First-principles data

The reaction O-H* + SiMe3(NMe2) → O-SiMe3* + HNMe2 (first ligand exchange) on α-cristobalite SiO2(101) with 2.4 OSiMe3 and 2.4 OH per nm² (1.63 nm² cell) was studied in RPBE//r²SCAN+rVV10 (remark: r2SCAN+rVV10 missed its lab check on barriers), where its activation barrier from the adsorbed state equals 1.09 eV, its ETS − E(separated reactants) equals 2.49 eV, its Ea,rev (from adsorbed products) equals 1.83 eV and its effective energy barrier including the desorption step (largest climb from any state to any later state) equals 2.49 eV.

The reaction O-H* + SiMe3(NMe2) → O-SiMe3* + HNMe2 (first ligand exchange) on 2×1-reconstructed Si(100) with OH and H sharing each dimer and no alternation of the OH side along the row (1.18 nm² cell) was studied in ωB97M-V//r²SCAN+rVV10 (remark: r2SCAN+rVV10 missed its lab check on barriers), where its activation barrier from the adsorbed state equals 0.49 eV, its ETS − E(separated reactants) equals -0.29 eV, its Ea,rev (from adsorbed products) equals 1.03 eV and its effective energy barrier including the desorption step (largest climb from any state to any later state) equals 0.49 eV.

Within r²SCAN+rVV10, the reaction Ru(PhEt)(Et-chd) → Ru(PhEt)* + Et-chd (Ru(PhEt)(Et-chd) = (1-ethyl-1,4-cyclohexadiene)(ethylbenzene)ruthenium) on β-Si3N4(0001) with 6.0 OH and 6.0 NH per nm² (1.50 nm² cell) (remark: this method missed its lab check on barriers; a lower path may exist; from a constrained structure, not a true saddle; the slab has a lower form) is found to have an Ea from the adsorbed state of 2.91 eV and an energy of the transition state with respect to the separated reactants of 2.01 eV.